crystal	space group	case	measured	method	remark	result
trigonal HgMnGe₂Te₂O₁₂	P3̄	-	-	r2SCAN+U	-	largest atom-resolved magnetic moment 4.35 Bohr magnetons; magnetization 0.00 T; lowest energy among non-FM spin configurations, referenced to FM -1 meV per magnetic atom
orthorhombic La₂BiTaO₇	Cmcm	-	-	r2SCAN+rVV10	-	electron effective mass m* 0.67 m0
orthorhombic Tb₅Ag₂Sb (110)	Pna2₁	-	-	r2SCAN+rVV10	-	γ_surf 1.21 J m⁻²
monoclinic Ba₃PtZrSe₂S₄	Cc	K-for-Ba substitution	-	the study of a defect (r2SCAN, along one configuration coordinate)	-	HR factor of the defect 14.6; room-temperature spectral width of the acceptor emission 0.32 eV
Ta5SeS	P4/nmm	(001) surface	-	r2SCAN+D4	-	work function 3.80 eV
monoclinic Rb₄Li₄Cu₂Ga₂Se₅S₃ (121̄)	C2	-	-	r2SCAN	may be polar	γ_surf 0.35 J m⁻²
orthorhombic La₆Pd₃ZnSn₂	Amm2	-	-	r2SCAN	-	volume per atom 28.5 Å^3/atom
CuSc3O6	Ibca	-	-	r2SCAN	-	largest atom-resolved magnetic moment 0.96 Bohr magnetons; magnetization 0.00 T; lowest energy among non-FM spin configurations, referenced to FM -19 meV per magnetic atom
rhombohedral La₆MoO₁₂	R3̄	-	-	r2SCAN	-	D_calc 6.13 g/cm^3; ΔE vs. competing phases 8 meV per atom; atomization energy per atom 6.77 eV per atom
CsTlSr2TiNb2O10	Cc	-	-	r2SCAN, for its lowest face	-	specific surface energy 0.05 J m⁻²; ionisation energy (IE) for this crystal face 3.92 eV
ThRh2As	Pna21	-	-	r2SCAN+rVV10	-	formation energy per atom -1.00 eV per atom
RhSn	P6/mmm	(10-10) surface	-	r2SCAN	-	work function 4.25 eV
monoclinic Ga₃AsSe₃	Pc	-	-	r2SCAN+rVV10	-	K0 48 GPa
rhombohedral In₂TeSe	R3m	-	-	HSE06	-	computed smallest valence-to-conduction band separation at the same k-point 0.94 eV; computed electronic band gap Eg with SOC included 0.85 eV
rhombohedral Ag₂AuF	R3m	-	-	r2SCAN	+0.09 eV on another face	E_ads(H₂O) − E_ads(NH₃) (r2SCAN) 0.58 eV
monoclinic Cs₃Ga₂BTe₂S₄	C2/c	-	-	r2SCAN+rVV10	-	volume per atom 37.0 Å^3/atom
rhombohedral BiSb₃Te₆ (112̄0)	R3m	-	-	r2SCAN	-	r2SCAN E_ads(CH₄, molecular) -0.10 eV
monoclinic Ta₆Au₃N₂	C2/m	-	-	r2SCAN	-	orientationally averaged coefficient of linear thermal expansion αL at 300 K from fully quasiharmonic r²SCAN calculations 9.2 ×10⁻⁶ K⁻¹; fraction of the positive contribution to thermal expansion canceled by modes with negative Grüneisen parameters at 300 K (r2SCAN) 0.00 %
rhombohedral NaInS₂	R3̄m	-	band gap 2.3 eV	evGW0	-	computed energy band gap 3.44 eV
orthorhombic AlGe₂VO₈	Cmmm	-	-	HSE06	-	computed smallest valence-to-conduction band separation at the same k-point 2.41 eV; computed electronic band gap Eg with SOC included 2.27 eV
orthorhombic LaCu₅Sn	Pnma	-	-	r2SCAN	-	volume per atom 16.1 Å^3/atom
Ba2SnTe4	P21	-	-	r2SCAN+rVV10	-	D_calc 5.37 g/cm^3; ΔE vs. competing phases 31 meV per atom; atomization energy per atom 3.85 eV per atom
rhombohedral Y₂SnSb	R3̄m	-	-	r2SCAN	-	rigidity modulus 21 GPa; Young's modulus 56 GPa
monoclinic AgAl₂PSeS	C2	-	-	HSE06	-	magnetic moment per atom 0.00 μ_B/atom